Calculated properties

At the r²SCAN ΔSCF level, an In atom (with a share of the trapped electrons; neighbours O at 2.09, 2.22, 2.25 and 2.26 Å; nearest metal In at 2.68 Å; 2.05 Å from the defect) at an O vacancy (charge 0; the missing O was bonded to 3 In and 1 Ga; nearest metals In at 1.5 Å, In at 2.1 Å, In at 2.4 Å, Ga at 2.8 Å and In at 3.7 Å) in a-InGaZnO$_{4}$ (cooling rate 270 K/ps) (remark: not checked against measurements; a learned potential made the glass) shows a core-level In 3d binding-energy shift (relative to its element's mean in the defect-free film) of -0.03 eV.